Ti2W2CN3 (space group Pmm2, no. 25); r²SCAN; density of states within about 0.2 eV of the Fermi level: 0.256 states/eV per atom
Ti2C (space group Fd-3m, no. 227); rMS-RPBEl; computed band gap: 0.00 eV
NaCeS2 (space group R-3m, no. 166); GGA-PBEsol; net magnetic moment: 0.25 μB per atom
BeHgS2 (space group R3m, no. 160); r²SCAN; bulk modulus: 70 GPa
tetragonal ZrOS (space group P4/nmm, no. 129); r²SCAN; bulk modulus: 180 GPa
SICl (space group P1, no. 1), in the unit cell of SeICl; evGW0@r²SCAN; computed smallest direct gap: 3.416 eV
Y5In (space group P4/mmm, no. 123); vdW-DF2; volume: 32.1 Å³ per atom
TiSi3C4 (space group P3m1), at 5 GPa; DD-RSH-CAM; computed band gap: 1.73 eV
Nb3Ge2Sn (space group P3m1, no. 156); r²SCAN+SOC; formation energy: 0.44 eV per atom
In2HfN3 (space group P-3m1); GGA-PBEsol; volume: 12.5 Å³ per atom
TaW4Mo (space group Cmm2, no. 35); PBEsol+DMFT; largest lasting moment of a d shell in the paramagnet: 0.026 μB; largest instantaneous moment of a d shell: 1.737 μB; mass enhancement of the quasiparticles: 1.018
GaAl2N2P (space group P3m1, no. 156); r²SCAN; lattice constant a: 3.353 Å; lattice constant c: 8.430 Å; density: 3.696 g/cm³; mean distance to the nearest neighbour: 1.989 Å; shortest distance from Ga to its first shell of neighbours: 1.962 Å; longest distance from Ga to its first shell of neighbours: 2.028 Å
W2V2CN3 (space group Pm); MS-B86bl (remark: doubtful: it includes the strain energy of another functional's geometry); formation energy: -0.29 eV per atom
Hf2Mo3Pt (space group R-3m, no. 166); PET-OMAD-S (machine-learned potential); shear modulus (Hill average): 91.81 GPa; Young's modulus (Hill average): 239.7 GPa; elastic constant C11: 329.0 GPa; elastic constant C12: 162.3 GPa; elastic constant C13: 125.1 GPa; elastic constant C33: 363.2 GPa
YPdAs (space group P-6m2, no. 187); GGA-PBEsol; elastic constant C13: 59.57 GPa; elastic constant C33: 131.5 GPa; elastic constant C44: 44.35 GPa; Drude plasma energy (mean over directions): 3.941 eV; Drude plasma energy (in the basal plane): 3.734 eV; Drude plasma energy (along c): 4.326 eV
NiSi2 (space group Fm-3m, no. 225), under biaxial strain of +1% in the (001) plane; r²SCAN; lowest optical phonon at the zone centre (negative if imaginary): 312.0 cm⁻¹; resistivity from phonons at 300 K (in the basal plane): 11.26 μΩ cm; resistivity from phonons at 300 K (along c): 12.13 μΩ cm; electron-phonon coupling constant λ: 0.278; electrons' mean free path at 300 K: 13.87 nm [measured: unstrained NiSi2 (Fm-3m): resistivity 50 μΩ cm (approximate value, silicide formed at 750 C)]
OsAlO4 (space group P2_1/c, no. 14); HSE12s (remark: doubtful); computed band gap: 1.08 eV
Pb2NH (space group P-3m1); rVV10 (remark: without LO-TO splitting); highest zone-center phonon frequency: 507 cm⁻¹
CaAg2Sn (space group P4/mmm, no. 123); GGA-PBEsol; density of states within about 0.2 eV of the Fermi level: 0.420 states/eV per atom; shear modulus (Hill average): 26.19 GPa; Young's modulus (Hill average): 69.14 GPa; elastic constant C11: 96.31 GPa; elastic constant C12: 42.26 GPa; elastic constant C13: 51.91 GPa
ScAuIn5 (space group P4/mmm, no. 123); GGA-PBEsol (remark: without LO-TO splitting); highest zone-center phonon frequency: 166 cm⁻¹
ScZr2Mg (space group I-4m2, no. 119); GGA-PBEsol; resistivity at 300 K: 70.5 μΩ cm
MgCd5S4TeSe (space group Cm, no. 8); WC (remark: doubtful); hole mass (harmonic mean over directions): 0.372 m_e
Nb7Au (space group P4/mmm); GGA-PBEsol; lowest optical phonon at the zone centre (negative if imaginary): 93.23 cm⁻¹
ordered Ga1.5Al0.5Se0.5S2.5 (space group Cm, no. 8); BEEF-vdW (remark: doubtful: it includes the strain energy of another functional's geometry); formation energy: -0.80 eV per atom